Calculated properties

The (11$\bar{2}$0) surface of ordered Na$_{0.75}$Li$_{0.25}$S (space group P$\bar{6}$m2) (10.8 Å slab) was studied in PBE+D3(BJ), where its electron affinity equals 3.03 eV.
Within PBEsol, the (11$\bar{2}$0) surface of As2 Ga3 N1 (space group P3m1) (7.5 Å slab) is found to have an electron affinity of 4.35 eV.
Within LDA, a sheet of Ga2TeSe (space group R3m) (3 layers) (remark: doubtful) is found to have an electron affinity of 4.07 eV.
Within r2SCAN+D3(BJ), a free-standing 2D crystal of 1T-SnSSe (number of layers: 3) (remark: doubtful) is found to have an electron affinity of 5.05 eV.
Within PBE, the (11-20) surface of GaBAs2 (space group P3m1) (3.7 Å film) is found to have an electron affinity of 3.99 eV.
Within HSE03, a substitutional Si dopant (Si$_\text{C}$) in a sheet of carbon (in-plane ε$_{xx}$ = ε$_{yy}$ = +3.2%, 1/32 substitution) is found to have an electron affinity of 4.21 eV.
Within r2SCAN+rVV10, a free-standing 2D crystal of gallium(II) sulfide (space group R$\bar{3}$m) (number of layers: 3) is found to have an electron affinity of 3.81 eV.
Within WC, the (11$\bar{2}$0) surface of ordered In$_{0.8}$Ga$_{0.2}$As (space group R3m) (8.5 Å slab) is found to have an electron affinity of 3.90 eV.
The (11$\bar{2}$0) surface of calcium hydride chloride (space group P6$_{3}$/mmc) (7.7 Å slab) was studied in PBE, where its electron affinity equals 1.72 eV.
Within PBE+D3(BJ), a free-standing 2D crystal of 1T-hafnium diselenide (number of layers: 4) is found to have an electron affinity of 5.09 eV.
The (010) surface of Pb2ZrTiO6 (space group Amm2) (8.0 Å film) was studied in BLYP, where its electron affinity equals 2.23 eV.
A free-standing 2D crystal of Bi4 Sb2 Se6 Te3 was studied in PBE+D3, where its electron affinity equals 4.83 eV.
Within PBE+D3(BJ), a free-standing 2D crystal of Bi2 S1 Te2 is found to have an electron affinity of 4.85 eV.
Within PBE, the (11-20) surface of SnSi3 (space group P3m1) (8.1 Å film, hydrogen-capped) is found to have an electron affinity of 3.27 eV.
Within r2SCAN, a free-standing 2D crystal of gallium selenide is found to have an electron affinity of 3.50 eV.
Within PBE0@PBE, the (110) surface of beta-gallium nitride (9.6 Å slab) is found to have an electron affinity of 3.72 eV. In the lab, GaN (wurtzite, P63mc) shows an electron affinity of 4.1 eV (298 K).